Computed values

tetragonal lithium titanium silicate [No. 129], +0.75% equibiaxial strain in (001) by DFT-PBEsol -> directional harmonic mean hole mass ⟨1/mh*⟩⁻¹ 1.482 m_0, energy difference ΔE with respect to the unstrained lattice 0.647 meV/atom, mean in-plane stress (negative in compression) 1.502 GPa
MoReS4, sheet, -2.4% biaxial strain in its plane by DFT-PBE -> mean density of states in a window of roughly ±0.2 eV centred on EF 0.470 states/eV per atom, energy difference ΔE with respect to the unstrained lattice 12.69 meV/atom, mean in-plane 2D stress (positive = tensile) -3.000 N/m
tetragonal La2Na2Si3O10 [No. 139] by B3LYP -> theoretical Eg^dir 5.740 eV
tetragonal Al8Cu4Gd [No. 139] by PBE+U -> largest atomic spin magnetic moment 6.930 μB
trigonal ordered Mg0.5Zn0.5O [No. 156], uniaxial strain ∥ [0001]: -1.6% by DFT-PBE (remark: without LO-TO splitting) -> highest Γ-point phonon frequency 517 cm-1
rhombohedral RuNi [No. 166], +3.6% biaxial (0001) strain at constant perpendicular cell length by CHGNet 0.3.0 (machine-learned potential) -> energy difference ΔE with respect to the unstrained lattice 47.48 meV/atom, mean in-plane stress (negative in compression) 15.49 GPa
monoclinic Ga5InP6 [No. 8] by DFT (LDA) (remark: doubtful: it includes the strain energy of another functional's geometry) -> E_form -0.34 eV atom⁻¹
WMo2ReS8 [Pmm2], -1.5% uniaxial strain along [001] by optB88-vdW -> mean density of states in a window of roughly ±0.4 eV centred on EF 0.249 states/eV per atom, energy difference ΔE with respect to the unstrained lattice 2.226 meV/atom, uniaxial normal stress (compression negative) -2.623 GPa
rhombohedral AgInAu4 [No. 146], +2% equibiaxial strain in (0001) by AM05 -> mean density of states in a window of roughly ±0.2 eV centred on EF 0.320 states/eV per atom
perovskite-type Rh3GdB, uniaxial ε_[001] = -3.6%, ε⊥ = 0 by DFT (LDA) -> mean density of states in a window of roughly ±0.2 eV centred on EF 0.658 states/eV per atom, spin polarization around the Fermi energy 0.02 %, largest atomic spin magnetic moment 6.905 μB
CuAu-type Ga0.5In0.5P, +0.8% equibiaxial strain in (001) by HSE06@PBE -> theoretical Eg^dir 1.710 eV; vs experimental value: unstrained Ga0.5In0.5P (alloy, F-43m): band gap = 1.92 eV (298 K, totally disordered alloy, near 1:1 Ga:In)
FeNbAs2Cl2 [P-6m2], +1% biaxial strain in the (0001) plane by DFT-PBE -> net magnetic moment μ 0.06 Bohr magnetons per atom
PtSe2, sheet, +3% biaxial strain in its plane by PBE+SOC -> energy difference ΔE with respect to the unstrained lattice 18.89 meV/atom, mean in-plane 2D stress (positive = tensile) 2.401 N/m
monoclinic ZnCd6S7 [No. 8] by GLLB-SC -> directional harmonic mean hole mass ⟨1/mh*⟩⁻¹ 0.394 m_0
TiO2(B) [C2/m], +1.2% uniaxial strain along [001] by AM05 -> theoretical Eg^dir 2.943 eV; vs experimental value: unstrained TiO2 (anatase, I41/amd): smallest direct gap = 3.5 eV
trigonal AuAg2Cl3 [No. 164] by DFT-PBEsol -> atomic volume 20.2 Å³ per atom
cubic zirconium monocarbide [No. 225], at the lattice parameters of TaC by PET-OMAD-S (machine-learned potential) -> bulk modulus 416 GPa; vs experimental value: unstrained ZrC (cubic, Fm-3m): bulk modulus = 223 GPa (293 K, polycrystal average from single-crystal data)
rhombohedral Fe11Mn6Y2 [No. 166] by DFT-PBE -> E_form 0.06 eV atom⁻¹
hexagonal Ca5As3H [No. 193] by DFT-PBE -> atomic volume 23.2 Å³ per atom
Ga3AlAs4 [Amm2] by DFT-PBEsol -> theoretical Eg^dir 0.434 eV; vs experimental value: Ga0.75Al0.25As (alloy, F-43m): band gap = 1.81 eV (film, 300 K, direct, reflectivity)
hexagonal FeBa3N3 [No. 176] by DFT (LDA) -> atomic volume 20.8 Å³ per atom
rhombohedral ordered Sc0.5Al0.5N [No. 166], +2% equibiaxial strain in (11-20) by PW91 -> atomic volume 10.3 Å³ per atom
orthorhombic Ni2MnPt3Fe2 [No. 25] by DFT-PBEsol (remark: not the ground state) -> E_form -0.15 eV atom⁻¹
MnFeNi [Imm2], -2.4% biaxial strain in the (001) plane by MACE-MPA-0 (machine-learned potential) -> energy difference ΔE with respect to the unstrained lattice 12.47 meV/atom, mean in-plane stress (negative in compression) -7.737 GPa